Task: estimate the r2SCAN meta-GGA result for Sc$_4$Zr$_3$TaN$_8$ (No. 166).
Answer: E$_{form}$ -2.00 eV per atom

Task: estimate the r²SCAN+rVV10 result for C$_{12}$H$_{12}$Ag$_2$N$_8$Zn (No. 114).
Answer: EFG tensor eigenvalue V$_{zz}$ for Ag -26.6 ×10²¹ V/m², η$_Q$(Ag) 0.16, EFG tensor eigenvalue V$_{zz}$ for Zn 1.01 ×10²¹ V/m², η$_Q$(Zn) 0.00, Zn quadrupolar coupling constant C$_Q$ (absolute value) 2.97 MHz and highest NQR transition frequency for Zn 0.890 MHz

Q: What does r2SCAN meta-GGA give for La2Zn4Al3Sn (P-4m2)?
A: The unscreened plasma energy of the conduction electrons is 3.75 eV, the unscreened plasma energy (minimum over polarisation directions) is 2.49 eV, the lowest plasmon energy is 13.06 eV, the −ε$_1$/ε$_2$ at 633 nm is 0.09, the percentage of solar radiation absorbed by an opaque slab is 39 % and the T$_{lum}$ (film thickness 10 nm) is 17 %.

Q: What does r2SCAN meta-GGA give for LaAgGa (No. 44)?
A: The 400–700 nm absorption cross section per volume of a sphere in water in the small-particle limit is 19 μm²/μm³ and the 700–1350 nm absorption cross section per volume of a sphere in water in the small-particle limit is 4.7 μm²/μm³.